First-principles data

At the transition-state theory on optB88-vdW//r2SCAN+rVV10 level, the reaction O-H* + HfCp(NMe2)3 → O-Hf(C5H5)(NMe2)2* + HNMe2 (HfCp(NMe2)3 = (cyclopentadienyl)tris(dimethylamido)hafnium) at a full inhibitor layer of methanesulfonic acid (bound by MeSO3H + OH* → CH3SO3* + H2O; 4.2 per nm²), less one molecule per cell, on amorphous HfO₂ with 6.7 OH/nm² (at a gas pressure of 10 Pa, in a 1.19 nm² simulation cell) (remark: not checked against measurements; a spectator ligand has slipped on or left its metal; an unconfirmed saddle; one patch of a glass that a learned potential made; the reference layer relaxed to a lower form; with estimated vibrations) shows a log10 of the site-normalized net reaction rate in s⁻¹ at 150 °C, with competing channels neglected of -13.3, a log10 of the site-normalized net reaction rate in s⁻¹ at 250 °C, with competing channels neglected of -12.1 and a log10 of the site-normalized net reaction rate in s⁻¹ at 350 °C, with competing channels neglected of -11.4.
At the PBEsol on rescaled r2SCAN geometries level, F trapped at a vacancy in Cu in Fm-3m (F next to 12 Cu, including the vacancy's formation, F taken from F2 gas) (remark: not checked against measurements; it has a very soft mode at the vacancy, so its vibrations are rough) shows a solution energy including r2SCAN zero-point energy of -0.38 eV.
According to PBEsol ΔSCF on r2SCAN+rVV10 geometries, a Cl atom (in Cl2HHfO; bonded to Hf; accepting an H bond from O; one of 2 alike) of the adsorbed product of the step O-HfCl3* + H2O → O-HfCl2(OH)* + HCl (earlier: HfCl4 binds at O-H and loses Cl as HCl) on amorphous Ta2O5 with 4.7 OH per nm² (coverage 0.79 per nm²) (remark: not checked against measurements; one small patch, and a learned potential made the glass; the surface is metastable, as it has a lower form; the product may have lower forms) has a ΔEB(Cl 2p3/2) relative to Hf-bonded Cl in HfCl₄ gas of -3.04 eV.
According to DD-RSH-CAM, interstitial F in α-quartz GeO2 in P3121 (remark: the guest may have taken a host atom's site; this charge state isn't settled) has a closest fluorine–germanium distance, charge state +3 of 1.83 Å and a closest fluorine–germanium distance, charge state +2 of 1.82 Å.
At the HSE06 hybrid DFT level, the germanium–nitrogen complex (Ge_Al–Nᵢ) in 2H-aluminium nitride (ground-state structure at each charge state q) (remark: not checked against measurements) shows a change in charged-state formation energy at EF = VBM, q = +1, hydrostatic ΔV/V = -1.5% of 238 meV, a change in charged-state formation energy at EF = VBM, q = +1, hydrostatic ΔV/V = +1.5% of -230 meV, a strain-induced shift in formation energy under -2% in-plane biaxial strain on (001), q = +1, EF = E_VBM of 464 meV, a strain-induced shift in formation energy under +2% in-plane biaxial strain on (001), q = +1, EF = E_VBM of -439 meV, a formation enthalpy change of the defect in charge state +1 with uniaxial loading along [100] to -1% strain, preferred orientation, Fermi energy at the valence-band edge of 10 meV and a formation enthalpy change of the defect in charge state +1 with uniaxial loading along [100] to +1% strain, preferred orientation, Fermi energy at the valence-band edge of -114 meV.
According to r2SCAN on r2SCAN+rVV10 geometries, a surface Co atom (bonded to 9 Co, and to B of the adsorbate; level with the adsorbate-free surface's top heavy atom; one of 3 alike) beside reacted BCl3 (split into BCl (on Co) and 2 × Cl (on Co)) on bare Co(0001) surface (θ = 1.19 nm⁻²) (remark: other products may be lower) has a ground-state Bader charge of Co of 0.01 e, a q_Bader(Co) with the core hole (hole charge included) of -0.10 e, a ground-state spin moment localized on Co of 1.67 μ_B and a Co local magnetic moment (spin part, with core hole) of 0.34 μ_B.
At the r2SCAN + Boltzmann transport with a constant relaxation time level, rhodium monotelluride in P6₃/mmc, No. 194 (r2SCAN-relaxed structure) (remark: this method missed its lab check on Hall coefficients for a constant mean free path; the mean Hall coefficient's sign depends on the scattering that is assumed) shows an ordinary low-field Hall coefficient RH for B ∥ a at 295 K (negative for electrons) of 0.770 ×10⁻¹⁰ m³/C, a normal Hall coefficient at 295 K in a weak magnetic field parallel to c (negative for n-type conduction) of -1.44 ×10⁻¹⁰ m³/C and a low-field ordinary Hall constant at 295 K, averaged over field directions (positive if hole-like) of 0.035 ×10⁻¹⁰ m³/C.
According to r2SCAN meta-GGA, the 13 O atoms (those within 4 Å of the defect) at an O vacancy (charge +2; the missing O was bonded to 2 In and 2 Zn; nearest metals Zn at 1.6 Å, Zn at 1.9 Å, In at 2.5 Å, In at 2.6 Å and Ga at 3.0 Å) in amorphous InGaZnO₄ generated with a cooling rate of 270 K/ps (remark: not checked against measurements; a learned potential made the glass; includes a lasting rearrangement of the glass; without the cell's charged background, about 0.2 eV higher per unit of positive charge) has a mean initial-state chemical shift in O 1s binding energy with respect to the same sites in the defect-free host of 0.01 eV.
According to PBEsol + defect scattering theory, an indium dopant on a nickel site (InNi) in nickel monoaluminide in Pm-3m, No. 221 (remark: not checked against measurements; may not be converged with the cell's size) has a dilute-limit defect resistivity per at.% of 1.96 μΩ cm per at.%.
At the transition-state theory on ωB97M-V//r2SCAN+rVV10 level, the reaction Ru(PhEt)(Et-chd·H)* + H2 → RuH(PhEt)(Et-chd·H)* + H* (with that H on an atom that held the fragment) on amorphous SiO2 with 4.1 OH per nm², carrying the product of O-H* + Ru(PhEt)(Et-chd) → O-Ru(PhEt)(Et-chd·H)* (1.45 nm² cell, gas at 10 Pa) (remark: not checked against measurements; a by-product's leaving isn't counted; a lower path may exist; a product has no bond to the surface, and might desorb; one patch of a glass that a learned potential made; other bonds change too; the precursor's own reaction is doubtful; the product can fall back, so it assumes a further step that takes 1 s; the saddle may be that of another motion; the slab has a lower form; with estimated vibrations) shows a log10 of the site-normalized net reaction rate in s⁻¹ at 150 °C, with competing channels neglected of -5.9, a log10 of the site-normalized net reaction rate in s⁻¹ at 250 °C, with competing channels neglected of -6.7, a log10 of the site-normalized net reaction rate in s⁻¹ at 350 °C, with competing channels neglected of -7.2 and a log10 of the site-normalized net reaction rate in s⁻¹ at 450 °C, with competing channels neglected of -7.6.
At the B2GP-PLYP-D3(BJ)//ωB97X-D3(BJ) level, the gas-phase ion-pair formation e⁻ + MoCl(NMe2) → MoCl⁺ + NMe2⁻ + e⁻ (remark: not checked against measurements) shows a thermodynamic threshold energy at 0 K of 10.72 eV.
At the transition-state theory on HSE06-D3(BJ)//r2SCAN+rVV10 level, the etch step (*Si)2(*SiH)SiF + HF(g) → (*Si)(*SiH)SiF2 + *SiH (HF breaking the Si-Si back bond; doped with As; As in place of a subsurface Si, two bonds from the site) on Si(100)-(2×1), with one H on each dimer atom (1.18 nm² cell) (remark: r2SCAN+rVV10 missed its lab check on barriers; a lower path may exist; a state is metallic, and so sensitive to the k-mesh; for very heavy doping, and the dopant's effect is uncertain by about 0.1 eV; its electronic state is in doubt) shows a log base 10 of the number of barrier crossings per second per open site from the gas at 25 °C and 1 Torr of -19.7, a log base 10 of the number of barrier crossings per second per open site from the gas at 250 °C and 1 Torr of -9.8, a log base 10 of the number of barrier crossings per second per open site from the gas at 600 °C and 1 Torr of -4.5, a log10 of the forward rate constant (s⁻¹) at 25 °C, starting from the adsorbed reactant of -15.1, a log10 of the forward rate constant (s⁻¹) at 250 °C, starting from the adsorbed reactant of -3.4 and a log10 of the forward rate constant (s⁻¹) at 600 °C, starting from the adsorbed reactant of 2.9.